Calculated properties

Calculations on a neutral N vacancy in Y4CNO2 (I4/mmm) (32-atom cell) with DFT-LDA yield a DOS within ~0.4 eV of E_F of 0.250 states/eV per atom.

Calculations on a Cu-for-Ru substitution in Ru2AlSi (P4/mmm) (sublattice concentration 1/16) with r²SCAN yield a DOS within ~0.4 eV of E_F of 0.262 states/eV per atom.

Calculations on a neutral missing Pt atom (site 2 of 2) in Ru5Pt3 (Cmm2) (cell size N_atoms = 32) with GGA-PBEsol yield a DOS within ~0.4 eV of E_F of 1.148 states/eV per atom.

With HSE, we obtain for Al substituting for Co (10-fold site) in ThCo9Si2 (I41/amd) (1 in 18) (remark: doubtful: the cell isn't fully relaxed) a DOS within ~0.4 eV of E_F of 0.284 states/eV per atom, an electron spin polarization in an energy window around E_F of 12.16 %, a total magnetic moment per cell of 30.9 μ_B and a largest local magnetic moment (spin contribution) of 2.075 μ_B.

With r²SCAN, we obtain for a Zr-for-Sc substitution (14-fold site) in Sc4RuInGa2 (R-3m) (sublattice concentration 1/16) a DOS within ~0.4 eV of E_F of 0.434 states/eV per atom.

Calculations on Ti2VO4 (Fdd2) with GGA-PBEsol yield a DOS within ~0.4 eV of E_F of 0.526 states/eV per atom, an electron spin polarization in an energy window around E_F of -17.13 % and a largest local magnetic moment (spin contribution) of 1.056 μ_B.

Calculations on Ti4SiC2As (P-6m2) with GGA-PBEsol yield a DOS within ~0.4 eV of E_F of 0.455 states/eV per atom.

Calculations on a neutral missing Si atom (next to 4 Nb, 5 Si and 1 W) in Nb2WMoSi8 (Cmm2) (cell size N_atoms = 36) with SG4 yield a DOS within ~0.4 eV of E_F of 0.356 states/eV per atom.

Calculations on a Ge-for-In substitution in La3InO (R-3m) (sublattice concentration 1/7) with HSE yield a DOS within ~0.4 eV of E_F of 0.563 states/eV per atom.

With r²SCAN, we obtain for a neutral Al self-interstitial in Hf2AlN (R-3m) (cell size N_atoms = 28) a DOS within ~0.4 eV of E_F of 0.410 states/eV per atom.

Calculations on a neutral missing Sr atom in Sr2Pt3AgAl4 (P-4m2) (cell size N_atoms = 30) with GGA-PBEsol yield a DOS within ~0.4 eV of E_F of 0.518 states/eV per atom.

With r²SCAN, we obtain for In2Te (P-3m1) (remark: doubtful) a DOS within ~0.4 eV of E_F of 0.265 states/eV per atom.

Calculations on Nb3V2Tl (Cmmm) with HSE yield a DOS within ~0.4 eV of E_F of 0.565 states/eV per atom and a mixing enthalpy with respect to Cmmm V5Tl and Cmmm Nb5Tl of 36.99 meV/atom.

With AM05, we obtain for Zr6Ga2P (P-62m) a DOS within ~0.4 eV of E_F of 0.944 states/eV per atom.

Calculations on a neutral Ni antisite on the Al site (site 4 of 6) in Ti4NiAgAl6 (Imm2) (cell size N_atoms = 24) with GGA-PBEsol yield a DOS within ~0.4 eV of E_F of 0.747 states/eV per atom.

With r²SCAN, we obtain for a W-for-Cr substitution in CrTi2MoN4 (P3m1) (sublattice concentration 1/4) a DOS within ~0.4 eV of E_F of 0.549 states/eV per atom.